Simulation summary

formula & space group & method & remark & CBM effective mass [m_e] \\
\hline
Si2Te3S & Cm & LDA & doubtful: the gap is so narrow that the bands may be inverted & 0.44 \\